[PBE] zinc-blende SiGe (F-43m): mean atomic volume = 22 Å³/atom
[PBE+D3(BJ)] Bi4O4Cl3Br (Amm2), -1.5% biaxial strain in the (001) plane: mean atomic volume = 19 Å³/atom